Simulation summary

[r2SCAN] TaMnRuIr in F-43m: real part ε1 of the complex permittivity for 633 nm light = 20, dielectric loss factor ε″ at 633 nm wavelength = 18
[r2SCAN] TiPd6Sn in P4/mmm: bare Drude plasma energy = 2.92 eV, lowest of the three principal unscreened plasma energies = 2.85 eV, opaque-surface solar absorptance α_sol = 36 %, visible light transmittance of a 10 nm film = 11 %, spectral width of the hyperbolic regime = 0.00 eV, interband ε2 averaged over 800–2500 nm = 44
[r²SCAN+rVV10] ScSnSe3 in Cmc21: DOS at the Fermi level = 0.18 per eV per atom
[r2SCAN] CaSc3Pd8 in R3m: L* = 82, CIELAB a* = 1, CIELAB yellow-blue coordinate b* = 2, C* value in CIELAB color space = 2